Simulation summary

With r²SCAN+rVV10, we obtain for a neutral silicon-site vacancy (site 1 of 2) in kyanite (Al2SiO5) (32-atom simulation cell) a calculated largest E_g near the Fermi energy of 4.043 eV and a calculated energy gap between occupied and unoccupied states of 0.960 eV. As measured, undoped Al2SiO5 (kyanite, P-1) has a band gap of 9.4 eV (300 K, normal-incidence specular reflectance).

Calculations on a neutral native nitrogen interstitial in Ge2 N4 Si1 (Cc) (28-atom simulation cell) with HSE06@PBE (remark: doubtful) yield a calculated largest E_g near the Fermi energy of 1.530 eV.

Calculations on cadmium substituting for indium (next to 1 As, 2 P and 1 Sb) in As1 In6 P4 Sb1 (P2) (substitution level 1/12) with r²SCAN yield a calculated largest E_g near the Fermi energy of 0.366 eV and a calculated energy gap between occupied and unoccupied states of 0.000 eV.

With PBE, we obtain for neutral magnesium on the cadmium site (site 2 of 5) in Cd5 Mg3 Se2 Te6 (R3m) (48-atom simulation cell) a calculated largest E_g near the Fermi energy of 0.831 eV and a calculated energy gap between occupied and unoccupied states of 0.831 eV.

Calculations on Cu substituting for Hf in HfZrO4 (I41/a) (1 in 4) with PBE+U yield a calculated largest E_g near the Fermi energy of 3.068 eV and a calculated energy gap between occupied and unoccupied states of 0.385 eV.

With PBE0@PBE, we obtain for 1T-HfSe2 (P-3m1) a calculated largest E_g near the Fermi energy of 1.691 eV and a calculated energy gap between occupied and unoccupied states of 1.691 eV. In the lab, it shows a band gap of 1.13 eV (CdI2 type, indirect, optical absorption).

Calculations on neutral germanium on the silicon site in Ge1 O8 Si2 Sn1 (C2/m) (36-atom simulation cell) with HSE06@PBE yield a calculated largest E_g near the Fermi energy of 4.412 eV and a calculated energy gap between occupied and unoccupied states of 4.412 eV.

With PBE0, we obtain for titanium substituting for aluminum (site 1 of 2) in indium gallium aluminum selenide (InGaAl2Se6) (P1) (dopant: Ti, 16.7%) (remark: doubtful: the step to a band edge, which was taken from another method's bands, may not hold here) a calculated largest E_g near the Fermi energy of 2.709 eV and a calculated energy gap between occupied and unoccupied states of 2.709 eV.

Calculations on sulfur substituting for nitrogen in Ca2 Cl1 N1 (P-3m1) (substitution level 1/9) with LDA yield a calculated largest E_g near the Fermi energy of 2.060 eV and a calculated energy gap between occupied and unoccupied states of 0.000 eV.

With LDA, we obtain for S7 Se1 Zn8 (P3m1) a calculated largest E_g near the Fermi energy of 1.437 eV and a calculated energy gap between occupied and unoccupied states of 1.437 eV.

With HSE03, we obtain for GeSi2 (Cm) a calculated largest E_g near the Fermi energy of 0.692 eV and a calculated energy gap between occupied and unoccupied states of 0.692 eV.

Calculations on LuAl3O6 (R3) with PBE0@PBE yield a calculated largest E_g near the Fermi energy of 7.923 eV and a calculated energy gap between occupied and unoccupied states of 7.923 eV.